First-principles data

Within r²SCAN+rVV10, Sb(0001)/PbO(001) (litharge type) is found to have an interfacial separation of 2.95 Å.
1L PtS2 contacted by Sb(01-12) was studied in r²SCAN+rVV10, where its interfacial spacing equals 3.088 Å.
Ag(111)/BaO-terminated BaTiO3(001) (cubic perovskite type) was studied in r²SCAN+rVV10, where its interfacial separation equals 3.20 Å.
Within r²SCAN+rVV10, 1L GeSe contacted by Pd(111) is found to have an interfacial spacing of 1.858 Å.
Within r²SCAN+rVV10, Pb(111)/SnO(001) (litharge type) is found to have an interfacial separation of 3.50 Å.
Bi(0001)/BaO-terminated BaTiO3(001) (cubic perovskite type) was studied in r²SCAN+rVV10, where its interfacial separation equals 3.26 Å.
In(101)/B2O3(01−11) (trigonal boria type) was studied in r²SCAN+rVV10, where its interfacial separation equals 2.92 Å.
Within r²SCAN+rVV10, Cd(0001)/SiO2(0001) (quartz structure) is found to have an interfacial separation of 3.34 Å.